Computed values

formula	system	method	remark	result
adsorbed TaNI4 species on the N-terminated (10-11) facet of ε-phase TaN	-	optB88-vdW//rev-vdW-DF2	the same calculation in rev-vdW-DF2 missed its lab check	formation energy (against Ta(s), HI(g), NH3(g) and H2(g)) -9.39 eV
CCHCHCCCH2CC/Ir(211)	-	RPBE//rev-vdW-DF2	the same calculation in rev-vdW-DF2 missed its lab check	formation energy (against CH4(g) and H2(g)) 10.36 eV
Ni(CH3CH(CH3)NC(CH2)NCH(CH3)CH3)/NiSi(111) (Ni/Si-terminated)	-	optB88-vdW//rev-vdW-DF2	the same calculation in rev-vdW-DF2 missed its lab check	formation energy (against Ni(s), CH4(g), NH3(g) and H2(g)) 4.66 eV
Ru(C2H4)F4/Ru(0001)	-	rev-vdW-DF2	this method missed its lab check; some starts fell apart, so it may be short-lived	formation energy (against Ru(s), CH4(g), HF(g) and H2(g)) 1.18 eV
CH3CHCH adsorbed on Cu(111)	-	optB88-vdW//rev-vdW-DF2	the same calculation in rev-vdW-DF2 missed its lab check	formation energy (against CH4(g) and H2(g)) 3.16 eV
Al(CH3)F/Rh(111)	-	optB88-vdW//rev-vdW-DF2	the same calculation in rev-vdW-DF2 missed its lab check; some starts fell apart, so it may be short-lived	formation energy (against Al(s), CH4(g), HF(g) and H2(g)) -2.75 eV
TiNCl3 adsorbed on N/Ti-terminated TiN(100)	-	RPBE//rev-vdW-DF2	the same calculation in rev-vdW-DF2 missed its lab check	formation energy (against Ti(s), HCl(g), NH3(g) and H2(g)) -4.92 eV
Mo(cyclo[CCHCHCHCH])(CH2CHCH2)(CO)2 adsorbed on Mo(321)	-	rev-vdW-DF2	this method missed its lab check	formation energy (against Mo(s), CH4(g), H2O(g) and H2(g)) 6.67 eV
molecular N2 at an interstitial site in a-InGaZnO4 generated with a cooling rate of 270 K/ps	at a site beside a void where it rests at charge 0 as an N2 molecule, with N bonded to no metal, and N bonded to no metal, Fermi level at the conduction band minimum, against N2 gas	DD-PBE0	a learned potential made the glass; not checked against measurements; without dispersion; one site in one model	formation energy (charge 0) 0.87 eV
substitutional F on the O site in amorphous In-Zn-O (In:Zn = 5:1)	at an O site originally bonded to In at 2.10 Å, In at 2.11 Å, In at 2.15 Å, Fermi level at the conduction band minimum, against ½F2 and ½O2	HSE	a learned potential made the glass; not checked against measurements; one site in one model; may include the glass's own relaxation	formation energy (charge +1) -1.61 eV
Hf/N-terminated HfN(100) with adsorbed NH2NH	-	rev-vdW-DF2	this method missed its lab check; the program warned about an electronic state	formation energy (against NH3(g) and H2(g)) 0.11 eV
CH3CH(CH3)NCHC on Si-terminated CoSi2(111)	-	r²SCAN+rVV10//rev-vdW-DF2	the same calculation in rev-vdW-DF2 missed its lab check	formation energy (against CH4(g), NH3(g) and H2(g)) 4.97 eV
W(CH3C(CH2)(CH3)N) fragment adsorbed on the (110) surface of tungsten	-	RPBE//rev-vdW-DF2	the same calculation in rev-vdW-DF2 missed its lab check	formation energy (against W(s), CH4(g), NH3(g) and H2(g)) 4.37 eV
interstitial O in amorphous In-Zn oxide (In:Zn = 1:5)	at a site where it rests at charge 0 as a peroxide ion, with O bonded to In at 2.16 Å, In at 2.21 Å, and O bonded to Zn at 1.97 Å, Zn at 2.00 Å, Fermi level at the conduction band minimum, against ½O2	r²SCAN	a learned potential made the glass; not checked against measurements, and a related check on crystals missed; one site in one model	formation energy (charge 0) 0.54 eV; formation energy (charge -2) -0.70 eV
Ge vacancy near the interface of pseudomorphic Si0.75Ge0.25 on Si(001)	7.6 Å into the Si0.75Ge0.25 from interface 1, at a site bonded to 2 Ge + 2 Si, Fermi level at the VBM of Si0.75Ge0.25, against Ge	r²SCAN	one site in one model; a nearby site is lower; a lower state of another sort isn't counted; not checked against measurements	formation energy (charge -2) 3.96 eV
interstitial N2 in a-InGaZnO with In:Ga:Zn = 1:1:2	at a site beside a void where it rests at charge 0 as an N2 molecule, with N bonded to no metal, and N bonded to no metal, Fermi level at the conduction band minimum, against N2 gas	DD-PBE0	a learned potential made the glass; not checked against measurements; without dispersion; one site in one model	formation energy (charge 0) 1.10 eV
amorphous indium gallium oxide (In:Ga = 3:1 in atomic ratio) with interstitial fluorine	at a site where it rests at charge -1 as a fluoride ion, with F bonded to Ga at 2.02 Å, In at 2.22 Å, Ga at 2.33 Å, Fermi level at the conduction band minimum, against ½F2	HSE06 (relaxed in HSE06)	a learned potential made the glass; not checked against measurements; one site in one model	formation energy (charge -1) -2.20 eV
monatomic hydrogen adsorbed on the Si-terminated (112) facet of tetragonal-phase MoSi2 after adsorption of 9.7 nitrogen atoms per square nanometer	1.24 nm² cell	optB88-vdW//rev-vdW-DF2	the same calculation in rev-vdW-DF2 missed its lab check on clean surfaces; the surface itself rearranges; the layer rearranges into a lower form than its reference; may include a further rebuilding of the surface	formation energy (against H2(g)) -0.71 eV; change in adsorption energy from the clean surface (positive if weaker) -0.17 eV
interstitially incorporated O2 molecule in amorphous indium-zinc oxide (In:Zn molar ratio of 2:1)	at a site beside a void where it rests at charge 0 as a triplet O2 molecule, with O bonded to Zn at 2.20 Å, and O bonded to Zn at 2.22 Å, Fermi level at the conduction band minimum, against O2 gas	HSE06 (relaxed in HSE06)	a learned potential made the glass; not checked against measurements, and a related check on crystals missed; without dispersion; one site in one model; includes a lasting rearrangement of the glass	formation energy (charge -1) 0.53 eV
amorphous indium gallium oxide (In:Ga = 1:2 in atomic ratio) with interstitial oxygen	at a site where it rests at charge 0 as a peroxide ion, with O bonded to Ga at 1.82 Å, and O bonded to Ga at 1.81 Å, Ga at 2.22 Å, Fermi level at the conduction band minimum, against ½O2	HISS	a learned potential made the glass; not checked against measurements, and a related check on crystals missed; a single hole may be bound too weakly; one site in one model; includes a lasting rearrangement of the glass; a lower form of another sort isn't counted	formation energy (charge -1) -0.05 eV
Si(CH3)3/Co(0001)	-	r²SCAN+rVV10//rev-vdW-DF2	the same calculation in rev-vdW-DF2 missed its lab check	formation energy (against CH4(g), SiH4(g) and H2(g)) -0.27 eV
NHN/Ni(111)	-	rev-vdW-DF2	this method missed its lab check	formation energy (against NH3(g) and H2(g)) 1.71 eV
vacant Si site near the SiO2/4H-SiC interface, SiO2 on both polar faces	6.4 Å into the 4H-SiC from interface 2, the C face, (000-1), of 4H-SiC against SiO2, at a site bonded to 4 C, Fermi level at the VBM of 4H-SiC, against Si	HISS	one site in one model; the defect moves or rebonds away from this site; a broken-symmetry spin state; not checked against measurements	formation energy (charge 0) 7.99 eV
a Si vacancy near the interface of Si4O5N2 on Si(001)	3.3 Å into the Si from interface 2, at a site bonded to 4 Si, Fermi level at the VBM of Si, against Si	HISS	one site in one model; probably a metastable form; not converged with the cell's size; not checked against measurements	formation energy (charge -1) 5.02 eV